DFT results

an O vacancy near the interface of amorphous Al2O3 on amorphous SiO2, 0.6 Å into the amorphous Al2O3 from interface 1, at a site bonded to 1 Al + 1 Si
functional: r²SCAN
remark: one site in one model; a lower structure may be missing; the same calculation in HSE06 missed its lab check
effective correlation energy U (charge +1): -1.04 eV

interstitial H near the interface between nitrided SiO2 and the polar faces of 4H-SiC, 2.1 Å into the 4H-SiC from interface 2, the C face, (000-1), of 4H-SiC against nitrided SiO2, bonded to 1 C at charge +1, bonded to 1 C at charge -1
functional: HSE06
remark: one site in one model; this method missed its lab check
effective correlation energy U (charge 0): 0.27 eV

N on O's site in amorphous In-Ga-Zn oxide (In:Ga:Zn = 2:1:2), at an O site originally bonded to Zn at 1.96 Å, In at 2.10 Å, In at 2.18 Å, In at 2.33 Å
functional: HSE06 (relaxed in HSE06)
remark: a learned potential made the glass; not checked against measurements, and a related check on crystals missed; one site in one model; may include the glass's own relaxation; includes a lasting rearrangement of the glass
effective correlation energy U: -0.47 eV

interstitial H near the Ge(001)/GeO2 interface, distance to interface 1 = 1.7 Å, in a-GeO2, CN(O) = 1 at q = +1, CN(H) = 1 at q = -1
functional: HSE06
remark: one site in one model; its rebonding leaves an atom further out short of a bond; the defect moves or rebonds away from this site; the H stays a proton, with its electrons on the stack's own atoms; its depth differs with its charge; this method missed its lab check
effective correlation energy U (charge 0): -0.57 eV

O-O dimer formed by self-trapped holes (peroxide, defect charge +2) in an amorphous oxide with cation ratio In:Ga:Zn = 4:2:3, within a few Å of a VBM O site, initial bond lengths: O–Zn 1.91 Å, O–In 2.11 and 2.12 Å
functional: DD-PBE0
remark: a learned potential made the glass; not checked against measurements, and a related check on crystals missed; a single hole may be bound too weakly; one site in one model
effective correlation energy U: -0.12 eV

N on O's site in amorphous Ga-Zn oxide (Ga:Zn = 2:1), at an O site originally bonded to Ga at 1.82 Å, Ga at 1.84 Å, Zn at 1.95 Å
functional: HSE06
remark: a learned potential made the glass; not checked against measurements, and a related check on crystals missed; a single hole may be bound too weakly; one site in one model
effective correlation energy U: 0.45 eV

V_O near the SiO2/GaN(1-100) interface, distance to interface 2 = 2.2 Å, in a-SiO2, Si coordination number 2
functional: HSE06
remark: one site in one model; this method missed its lab check
effective correlation energy U (charge +1): -0.02 eV

low-density a-InGaZnO4 (4.75 g/cm³) with interstitial O, site with a peroxide configuration at q = 0, O–Ga bonds of 1.90 and 1.95 Å on one O, O–Zn of 2.07 Å and O–In of 2.33 Å on the other
functional: DD-PBE0
remark: a learned potential made the glass; not checked against measurements, and a related check on crystals missed; a single hole may be bound too weakly; one site in one model
effective correlation energy U: -0.25 eV

O interstitial in amorphous In-Ga-Zn-O (In:Ga:Zn = 1:2:1), site that forms a peroxide in charge state 0, with one O bonded to Zn at 2.03 Å and In at 2.17 Å and the other to In at 2.18, 2.25 and 2.52 Å
functional: HSE06 (relaxed in HSE06)
remark: a learned potential made the glass; not checked against measurements, and a related check on crystals missed; one site in one model
effective correlation energy U: -0.43 eV

N vacancy in the near-interface region of Si3N4 on polar-face GaN, interface 1 between GaN (Ga face, (0001)) and amorphous Si3N4, 5.5 Å into the Si3N4, 3 Si nearest neighbours
functional: HSE06
remark: one site in one model; includes a wider rearrangement of the stack; the defect moves or rebonds away from this site; not converged with the cell's size; this method missed its lab check
effective correlation energy U (charge 0): -1.39 eV

N on O's site in amorphous In-Ga oxide (In:Ga = 1:2), at an O site originally bonded to Ga at 1.84 Å, Ga at 1.88 Å, In at 2.17 Å
functional: HSE06 (relaxed in HSE06)
remark: a learned potential made the glass; not checked against measurements, and a related check on crystals missed; one site in one model; includes a lasting rearrangement of the glass
effective correlation energy U: -0.20 eV

single oxygen vacancy near the interface between (100)-oriented orthorhombic Hf0.5Zr0.5O2 and the amorphous SiO2 beneath it, interface 2, 3.0 Å deep in orthorhombic Hf0.5Zr0.5O2, 2 bonds to Hf and 1 to Zr
functional: r²SCAN
remark: one site in one model; not converged with the cell's size; the same calculation in HSE06 missed its lab check
effective correlation energy U (charge +1): 0.43 eV

O interstitial in amorphous In-Ga-Zn-O (In:Ga:Zn = 3:1:1), at a site where it rests at charge 0 as a peroxide ion, with O bonded to In at 2.16 Å, In at 2.26 Å, In at 2.42 Å, and O bonded to In at 2.23 Å, In at 2.30 Å, In at 2.35 Å
functional: DD-PBE0
remark: a learned potential made the glass; not checked against measurements, and a related check on crystals missed; a single hole may be bound too weakly; one site in one model
effective correlation energy U: -0.80 eV

Si DB backed by three Si atoms near the Si(001)/SiO2 interface, interface model 3, 0.9 Å deep in Si, measured from interface 2
functional: HSE06
remark: one site in one model; this method failed its lab check
effective correlation energy U (charge 0): 1.06 eV

interstitial O in amorphous In-Ga-Zn oxide (In:Ga:Zn = 2:3:1), at a site where it rests at charge 0 as a peroxide ion, with O bonded to In at 2.16 Å, In at 2.26 Å, and O bonded to In at 2.16 Å, In at 2.24 Å
functional: HSE06 (relaxed in HSE06)
remark: a learned potential made the glass; not checked against measurements, and a related check on crystals missed; one site in one model; the glass itself moved as HSE06 relaxed it
effective correlation energy U: -0.17 eV

molecular O2 interstitial defect in amorphous InZnO (In/Zn = 1/2), at a site beside a void where it rests at charge 0 as a triplet O2 molecule, with O bonded to In at 2.52 Å, In at 2.55 Å, and O bonded to Zn at 2.49 Å
functional: HSE06 (relaxed in HSE06)
remark: a learned potential made the glass; not checked against measurements, and a related check on crystals missed; one site in one model; includes a lasting rearrangement of the glass
effective correlation energy U: 0.03 eV

interstitial O near the a-Al2O3/a-InGaZn4O7 interface, amorphous InGaZn4O7 layer, 2.5 Å away from interface 2, bonded to 3 indium atom(s) when the charge is 0 and 3 when it is -2
functional: TASK
remark: one site in one model; includes a wider rearrangement of the stack; the defect moves or rebonds away from this site; not converged with the cell's size; the same calculation in HSE06 missed its lab check
effective correlation energy U (charge -1): -0.62 eV

interstitial-type O defect near the boundary of a SiO2 layer on Si3N4, amorphous Si3N4 layer, 2.4 Å away from interface 1, bonded to 2 silicon atom(s) when the charge is 0 and 2 when it is -2
functional: HSE06
remark: one site in one model; this method missed its lab check
effective correlation energy U (charge -1): -0.89 eV

O interstitial in amorphous In-Ga-Zn-O (In:Ga:Zn = 3:2:1), at a site where it rests at charge 0 as a peroxide ion, with O bonded to In at 2.11 Å, In at 2.34 Å, In at 2.56 Å, and O bonded to In at 2.17 Å, In at 2.26 Å, In at 2.31 Å
functional: HSE06
remark: a learned potential made the glass; not checked against measurements, and a related check on crystals missed; a single hole may be bound too weakly; one site in one model; includes a lasting rearrangement of the glass
effective correlation energy U: -0.69 eV

self-trapped-hole peroxide state (q = +2) in amorphous Ga2O3, on atoms up to a few Å from a valence-band-edge O atom initially bound to Ga (1.78 Å), Ga (1.92 Å) and Ga (1.94 Å)
functional: HSE06
remark: a learned potential made the glass; not checked against measurements, and a related check on crystals missed; a single hole may be bound too weakly; one site in one model; a lower form of another sort isn't counted
effective correlation energy U: -1.31 eV

Ge dangling bond with mixed back-bonding (two Si, one Ge) near SiO2-covered relaxed Si0.75Ge0.25(001), depth in Si0.75Ge0.25 = 0.9 Å, relative to interface 1
functional: HISS
remark: one site in one model; the same calculation in HSE06 failed its lab check on Si and SiC
effective correlation energy U (charge 0): 0.96 eV

vacant O site near the junction of HfO2 with the (001) surface of Si, in amorphous HfO2, 6.5 Å from interface 1 (HfO2 on the top Si(001) surface), site bonded to 3 Hf
functional: HSE06
remark: one site in one model; a lower structure may be missing; this method missed its lab check
effective correlation energy U (charge +1): 0.50 eV

self-localized holes in the peroxide configuration (q = +2) in an amorphous In-Zn-O network with 2 In to every 1 Zn, localized within a few Å of an O site at the valence band maximum, originally coordinated by two Zn (1.88, 1.90 Å) and one In (2.05 Å)
functional: HISS
remark: a learned potential made the glass; not checked against measurements, and a related check on crystals missed; a single hole may be bound too weakly; one site in one model; includes a lasting rearrangement of the glass; a lower form of another sort isn't counted
effective correlation energy U: -1.11 eV

N occupying the oxygen site in amorphous 1:4:1 In-Ga-Zn oxide, O site originally coordinated by two Ga at 1.83 and 1.87 Å and one In at 2.25 Å
functional: DD-PBE0
remark: a learned potential made the glass; not checked against measurements, and a related check on crystals missed; a single hole may be bound too weakly; one site in one model
effective correlation energy U: 0.91 eV